Calculated properties

Calculations on BAs [F-43m] (in tension along [221], other stresses relaxed) with HSE06 on r2SCAN geometries (remark: the same calculation in r2SCAN missed its lab check) yield a tensile σ_ideal (estimated at r2SCAN ε_peak) of 31.4 GPa. With LC-ωPBE-D3(BJ)/SMD//B3LYP-D4, we obtain for the wet-etch reaction in which aqueous NH2O⁻ breaks the Si-Si bond of silicon modeled as a SiHF2-SiH3 cluster (3 additional explicit water molecules, 1 M etchant, associative mechanism) (remark: this method missed its lab check; in ωB97M-V/SMD it lies below a neighboring minimum, so is no barrier from that side) a ΔG of TS2 vs. separated reactants (Si–O formation, 25 °C) of -14.5 kJ mol⁻¹ and a Gibbs free energy of TS3 (H transfer) relative to the separated reactants at 25 °C of -14.9 kJ mol⁻¹. Calculations on an SnS-type monolayer of SnGeSe2 (Ge and Se above, Sn and Se below) (uniform polarization reversal at fixed lattice) with GGA-PBEsol (remark: not checked against measurements) yield a transition barrier between opposite polarization states of 33.97 meV per 4-atom cell. Calculations on a Ga atom (neighbours O at 1.83, 1.89, 1.91, 1.92 and 2.11 Å; nearest metal Ga at 2.71 Å; 4.63 Å from the defect) at an O vacancy (charge +1; the missing O was bonded to 2 Ga and 1 Zn; nearest metals Zn at 1.4 Å, Ga at 2.1 Å, Ga at 2.5 Å, Ga at 2.7 Å and Ga at 3.3 Å) in gallium zinc oxide (amorphous, 1 Ga per 2 Zn) with LAK on r2SCAN geometries (remark: not checked against measurements; a learned potential made the glass; the isotropic part lacks core polarization; this form is never the stable one in HSE06) yield an isotropic average Tr(A)/3 of the ⁶⁹Ga hyperfine tensor of 35.6 MHz, a smallest-magnitude ⁶⁹Ga A-tensor principal value of 34.6 MHz, a ⁶⁹Ga hyperfine tensor eigenvalue of second-largest magnitude of 35.4 MHz and a principal ⁶⁹Ga HFCC (largest in magnitude) of 36.9 MHz. Calculations on a pair made of an oxygen vacancy and a gallium-for-hafnium substitution in ordered Hf0.5Zr0.5O2 [Pc] (polar orthorhombic phase, Hf and Zr in alternate (001) planes, charge 0, spin 1/2, on the O site with 2 Hf and 1 Zr at a mean 2.11 Å, about C1 symmetry, nucleus: O with 1 Ga at 2.06 Å, 2 Zr at 2.14 to 2.28 Å and 1 Hf at 2.21 Å, 2.06 Å from the atom with the most spin) with r2SCAN on HSE06 geometries (remark: this charge is never the stable one; in a test radical the isotropic part was over 25% off the all-electron value) yield an a_iso(¹⁷O) of -46.1 MHz and an axial component of the ¹⁷O hyperfine tensor, (A∥ − A_iso)/2 of -6.44 MHz. With RPBE//r2SCAN+rVV10, we obtain for the reaction SiH2Cl2 → SiH2Cl* + Cl* (dissociative adsorption) on clean Si(100) with a buckled-dimer p(2×2) reconstruction (A_cell = 1.18 nm²) (remark: not checked against measurements) an energy of adsorption of the unreacted species (exothermic taken as negative) of 0.10 eV, a reaction energy relative to the separated reactants of -1.55 eV and a reaction energy from separated reactants to product at the most stable site found of -1.55 eV. With r²SCAN, we obtain for a P vacancy near the interface of pseudomorphic In0.5Ga0.5P on GaAs(001) (0.7 Å into the In0.5Ga0.5P from interface 1, at a site bonded to 3 Ga + 1 In) (remark: one site in one model; not converged with the cell's size; the same calculation in HSE06 missed its lab check) an effective correlation energy U_eff at charge state 0 of 0.11 eV and an effective correlation energy U_eff at charge state -1 of 0.51 eV. Calculations on one fluorine atom on free-standing monolayer hexagonal BN with a 21.8° tilt boundary made of pentagons and heptagons, with N–N bonds (binding site reached from the upper side, the two sides of the relaxed defect differing) with r2SCAN+rVV10 yield a height above the sheet's mid-plane of 1.82 Å, a Bader charge on F of -0.85 e, a PAW-sphere magnetic moment of F of 0.03 Bohr magnetons, a nearest-neighbor distance from guest F to sheet B of 1.43 Å, a maximum displacement of the membrane atoms of 0.62 Å and a total m_spin of 1 Bohr magnetons. With HSE06 ΔSCF on r2SCAN+rVV10 geometries, we obtain for a C atom (in C4H13N2OTi; bonded to 3 H and N; one of 4 alike) of the adsorbed product of the step O-Ti(NMe2)3* + OH → O-Ti(NMe2)2(OH)* + NMe2 (earlier: Ti(NMe2)4 binds at O-H and loses NMe2 as HNMe2) on OH-terminated anatase TiO2(001) (4.7 terminal OH nm⁻²) (at a coverage of 0.78/nm²) (remark: its lab check passed, but had no case like this; the real surface's full reconstruction is left out; the product may have lower forms) a C 1s BE (vs. E_vac of the adsorbate-free surface, one-point calibration to experiment) of 290.53 eV. With r2SCAN+rVV10, we obtain for the band of the symmetric C-H stretch of CH3 bonded to S (one mode per cell) at the reacting site after the step OH* + MeSO3H → O3SMe* + H2O on hydroxylated monoclinic HfO2(-111) with terminal and bridging OH densities of 2.3 and 2.3 nm⁻² respectively (1.3 nm² per periodic cell) (remark: the product may have lower forms) an average bond length for the stretching mode of 1.089 Å and a longitudinal interatomic force constant (Cartesian IFC) of the bond of 31.4 eV/Å². Calculations on the recoil ejection of Cu from the surface of O-modified Cu(111) (4.6 O nm⁻² added to the bare surface) (Cu given momentum along the outward surface normal, 9 Cu-Cu and 1 Cu-O bonds to the rest of the surface, Δz = 1.10 Å below the highest atom, 0.66 nm² cell, 0 K) with r2SCAN molecular dynamics (remark: this method missed its lab check on differences between elements' cohesive energies; it probably has to squeeze past another atom; from the kinematics of one elastic head-on hit from behind, so not a sputtering threshold) yield a lowest helium ion kinetic energy that can impart the threshold recoil of 30.4 eV, a lowest neon ion kinetic energy that can impart the threshold recoil of 9.27 eV, a lowest argon ion kinetic energy that can impart the threshold recoil of 7.16 eV, a lowest krypton ion kinetic energy that can impart the threshold recoil of 6.92 eV, a lowest xenon ion kinetic energy that can impart the threshold recoil of 7.72 eV and an electron beam energy at the knock-on threshold of 169 keV. Calculations on the reaction Al(CH3CH(CH2)CH3)3Cl* + Cu* → Al(CH3CH(CH2)CH3)2Cl* + Cu(CH3CH(CH2)CH3)* on Al/Cu-terminated θ-CuAl2(101) with harmonic transition-state theory on optB88-vdW//rev-vdW-DF2 (remark: the same calculation in rev-vdW-DF2 missed its lab check on barriers; only an estimate, as no saddle converged) yield a log10 of the forward rate constant in site⁻¹ s⁻¹ at 200 °C and unit coverages of 6.7, a log10 of the forward rate constant in site⁻¹ s⁻¹ at 300 °C and unit coverages of 7.9 and a log10 of the forward rate constant in site⁻¹ s⁻¹ at 400 °C and unit coverages of 8.7.